Simulation summary

* InP on +1%-strained SiGe6Sn (cation first): DFT-PBEsol size of the barrier's strain 1.15 %
* layer of Al3GaP4 on +1.9%-strained GaP, starting with the anion plane: DFT-PBEsol size of the barrier's strain 1.45 %
* layer of GaInAs2 on +0%-strained Ga2AsSb, starting with the anion plane: DFT-PBEsol size of the barrier's strain 0.213 %
* layer of Al4AsSb3 on +0.6%-strained GaIn3Sb4, starting with the anion plane: DFT-PBEsol size of the barrier's strain 6.93 %
* AlGaPAs on +0%-strained Ga2PAs (cation first): DFT-PBEsol size of the barrier's strain 0.211 %
* In4PAs3 on AlGaSb2 at −1% strain, anion first: DFT-PBEsol size of the barrier's strain 0.645 %
* GaInAs2 on −0.4%-strained GaAs (cation first): DFT-PBEsol size of the barrier's strain 4.02 %
* In2PAs on +0%-strained AlGa3Sb4 (cation first): DFT-PBEsol size of the barrier's strain 2.36 %
* MgCd3S3Te on −1.5%-strained Ga3InAs3Sb (cation first): DFT-PBEsol size of the barrier's strain 2.77 %
* AlInAs2 on +0.25%-strained GaInAsSb (cation first): DFT-PBEsol size of the barrier's strain 3.89 %
* AlIn3As3Sb on +0%-strained AlGa3Sb4 (cation first): DFT-PBEsol size of the barrier's strain 0.465 %
* MgSe on +0.5%-strained In2PAs (cation first): DFT-PBEsol size of the barrier's strain 1.27 %
* Si3Ge/Si heterojunction with Al–P atom pairs and +1.5% strain in the Si: DFT-PBEsol size of the barrier's strain 0.387 %
* GaInP2 on +2.1%-strained Ga4PAs3 (cation first): DFT-PBEsol size of the barrier's strain 1.13 %
* AlSb on Ga3InAs4 at +0% strain, cation first: DFT-PBEsol size of the barrier's strain 6.35 %
* Ga3InAs4 on GaAs at +0.7% strain, cation first: DFT-PBEsol size of the barrier's strain 1.16 %